Simulation summary

r2SCAN+rVV10 gives Eu2HgTl (Fm-3m) a mass per unit volume of 10.12 g/cm^3, a signed distance to the hull of all other phases (positive above) of -2 meV per atom, an E_coh of 2.58 eV atom⁻¹ and a density of states at the Fermi level of 0.70 per eV per atom. r2SCAN predicts that La3Pt4Zn7(013) surface (Immm) (remark: perhaps lowered by a distortion) has a γ_surf of 1.07 J m-2. r2SCAN predicts that ReAl (P4/nmm) has a shear modulus G of 161 GPa and a modulus of elasticity in tension of 394 GPa. r2SCAN gives HfTi7V16O56 (R-3) a magnetization M of 0.00 μB/atom. r2SCAN predicts that BaSiP2 (I-42d) has a shear modulus G of 32 GPa and a modulus of elasticity in tension of 80 GPa. HSE06 gives KCaAsTe3 (P21/c) a calculated lowest direct bandgap of 1.50 eV. r2SCAN+rVV10 gives GeAs2Se4 (R-3m) a mass per unit volume of 5.63 g/cm^3, a signed distance to the hull of all other phases (positive above) of 73 meV per atom and an E_coh of 3.12 eV atom⁻¹. r2SCAN+rVV10 predicts that Ga(NH3)3F3 (P21/c) has a shear modulus G of 18 GPa and a modulus of elasticity in tension of 47 GPa. r2SCAN gives a neutral vacant carbon site in scandium monocarbide (Pnma) a vacancy formation energy of the most electronegative element of 1.75 eV and a change in net spin moment caused by a single vacancy of 0.00 Bohr magnetons. r2SCAN+rVV10 predicts that Y2InAl2 (Cmmm) has a K0 of 72 GPa. r2SCAN predicts that TaNb6Au (Pm-3) has a formation energy per atom of -0.08 eV atom⁻¹. DD-r2SCANH with spin-orbit coupling gives Cd4BeTe5 (I-4) a calculated energy band gap of 2.01 eV. r2SCAN+rVV10 predicts that Bi2TeBr (R-3m) has a formation energy per atom of -0.39 eV atom⁻¹. r2SCAN predicts that CsBeAsO4(100) surface (Pna21) has a γ_surf of 0.44 J m-2. r2SCAN+U gives Ag3V4O12 (P1) a K0 of 71 GPa. r2SCAN gives ThFeC(101) surface (P42/mmc) a DFT-r2SCAN adsorption energy of atomic hydrogen of -0.77 eV, a DFT-r2SCAN adsorption energy of atomic oxygen of -2.90 eV and a r2SCAN-calculated ΔΔE_ads(H − O) of 2.14 eV.